Calculated properties

Calculations on a phosphorus substitutional on carbon (next to 4 Si) in Ge<sub>3</sub>Si<sub>11</sub>C<sub>2</sub> [P1, #1] (1 in 4) with BEEF-vdW yield a density of states within about 0.4 eV of the Fermi level of 0.129 states/eV per atom. Calculations on a neutral Pd vacancy (site 3 of 4) in ScCr2Pd9 [P4/mmm] (48-atom cell) with DFT-PBEsol (remark: not the ground state) yield a density of states within about 0.4 eV of the Fermi level of 1.031 states/eV per atom, a spin polarisation near the Fermi level of 43.24 % and a largest spin moment on one atom of 2.889 μB. Calculations on Fe5Ni6Ga [C2/m] with DFT-PBEsol yield a density of states within about 0.4 eV of the Fermi level of 0.820 states/eV per atom, a spin polarisation near the Fermi level of -35.33 % and a largest spin moment on one atom of 2.549 μB. Calculations on a tantalum substitutional on vanadium (6-fold site) in V<sub>4</sub>C<sub>3</sub>Si [P6<sub>3</sub>/mmc, #194] (4.17% Ta) with mBEEF yield a density of states within about 0.4 eV of the Fermi level of 0.609 states/eV per atom. Calculations on a neutral silicon self-interstitial in WTi<sub>2</sub>SiC<sub>4</sub> [Pm, #6] (32-atom cell) with SOGGA yield a density of states within about 0.4 eV of the Fermi level of 0.378 states/eV per atom. Calculations on an aluminum substitutional on cobalt in CoPd<sub>3</sub>Si<sub>4</sub> [Pm, #6] (1 in 4) with DFT-r2SCAN yield a density of states within about 0.4 eV of the Fermi level of 0.283 states/eV per atom. With rev-vdW-DF2, we obtain for a neutral Ba vacancy (4-fold site) in Ba8Pt5 [Amm2] (26-atom cell) a density of states within about 0.4 eV of the Fermi level of 0.607 states/eV per atom. Calculations on a phosphorus substitutional on selenium (site 2 of 2) in Sc<sub>4</sub>Se<sub>3</sub>S [Cmmm, #65] (1 in 12) with DFT-HSE06 yield a density of states within about 0.4 eV of the Fermi level of 0.386 states/eV per atom. With r²SCAN-L, we obtain for a neutral Pt-on-Ga antisite in CaPtGa [P-6m2] (36-atom cell) a density of states within about 0.4 eV of the Fermi level of 0.525 states/eV per atom. Calculations on HfZr<sub>11</sub>Al<sub>12</sub> [Imm2, #44] with BEEF-vdW yield a density of states within about 0.4 eV of the Fermi level of 0.803 states/eV per atom. Calculations on Ti<sub>6</sub>CN<sub>2</sub>O<sub>3</sub> [P-1, #2] with DFT (LDA) yield a density of states within about 0.4 eV of the Fermi level of 0.413 states/eV per atom. With DFT-r2SCAN, we obtain for a neutral Zn vacancy in Sc2ZnAl3 [Pmm2] (36-atom cell) a density of states within about 0.4 eV of the Fermi level of 0.508 states/eV per atom.